Gd₃InS₆ in Pnnm, #58 / DFT (r2SCAN) / degree of elongation of the equilibrium particle shape 1.05 / Wulff shape flatness 1.11 / fraction of the Wulff shape covered by the predominant {hkl} family 29 % / average surface energy of the equilibrium crystal shape 0.79 J/m² / ΔEf (5 nm particle) -1.828 eV/atom / particle sphericity from the Wulff construction 0.94
NaSn2Sb2 in R-3m / r2SCAN+rVV10 / degree of elongation of the equilibrium particle shape 1 / Wulff shape flatness 1.12 / fraction of the Wulff shape covered by the predominant {hkl} family 36 % / average surface energy of the equilibrium crystal shape 0.47 J/m² / ΔEf (5 nm particle) -0.068 eV/atom / particle sphericity from the Wulff construction 0.94
In₄SbSe₃ in I4/mmm, #139 / r2SCAN+rVV10 / degree of elongation of the equilibrium particle shape 1.01 / Wulff shape flatness 1 / fraction of the Wulff shape covered by the predominant {hkl} family 54 % / average surface energy of the equilibrium crystal shape 0.44 J/m² / ΔEf (5 nm particle) -0.387 eV/atom / particle sphericity from the Wulff construction 0.93
Zr7Se2S12 in P-3 / r2SCAN+rVV10 / degree of elongation of the equilibrium particle shape 1 / ΔEf (5 nm particle) -1.608 eV/atom
Sc₉Sb₃N₈ in P3m1, #156 / DFT (r2SCAN) / degree of elongation of the equilibrium particle shape 1 / fraction of the Wulff shape covered by the predominant {hkl} family 95 %
Sc₅O₂ in C2/c, #15 / DFT (r2SCAN) / degree of elongation of the equilibrium particle shape 1.17 / Wulff shape flatness 1 / fraction of the Wulff shape covered by the predominant {hkl} family 29 % / average surface energy of the equilibrium crystal shape 1.22 J/m² / ΔEf (5 nm particle) -1.626 eV/atom / particle sphericity from the Wulff construction 0.93
CuAl2-type dichromium boride / DFT (r2SCAN) / degree of elongation of the equilibrium particle shape 1 / Wulff shape flatness 1.02 / average surface energy of the equilibrium crystal shape 3.70 J/m² / ΔEf (5 nm particle) 0.048 eV/atom / particle sphericity from the Wulff construction 0.97
Ba8Pd2Au3 in C2/m / r2SCAN+rVV10 / degree of elongation of the equilibrium particle shape 1.06 / Wulff shape flatness 1.29 / fraction of the Wulff shape covered by the predominant {hkl} family 26 % / average surface energy of the equilibrium crystal shape 0.46 J/m² / ΔEf (5 nm particle) -0.356 eV/atom / particle sphericity from the Wulff construction 0.90